Computed values

wurtzite AlN (No. 186), Li<sub>Al</sub>–Ge<sub>Al</sub>, charge +1, spin 1, about C1 symmetry, nucleus: Li with 4 N at 1.90 to 2.30 Å, part of the defect, 2.17 Å from the atom with the most spin by HSE06 hybrid DFT (remark: the ground state is unsure) => smallest-magnitude principal value of the ⁷Li hyperfine tensor 0.09 MHz, intermediate-magnitude principal value of the ⁷Li hyperfine tensor -1.56 MHz, largest-magnitude principal component of the ⁷Li HFC tensor -5.67 MHz
wurtzite ZnO, Li<sub>i</sub>–Cu<sub>Zn</sub>, charge +1, spin 1/2, about C1 symmetry, nucleus: Li with 3 O at 1.87 to 1.97 Å, 1 Cu at 2.41 Å and 5 Zn at 2.41 to 2.54 Å, part of the defect, 2.41 Å from the atom with the most spin by HSE06 hybrid DFT => smallest-magnitude principal value of the ⁷Li hyperfine tensor 2.29 MHz, intermediate-magnitude principal value of the ⁷Li hyperfine tensor -2.55 MHz, largest-magnitude principal component of the ⁷Li HFC tensor -2.78 MHz